Calculated properties

At the MS2 level, TaWMo2As2P2 in #6 (1/1 superlattice) shows a density of states within about 0.4 eV of the Fermi energy of 0.462 states/eV per atom.

At the MS2 level, YHfC4 in #47 shows a density of states within about 0.4 eV of the Fermi energy of 0.194 states/eV per atom.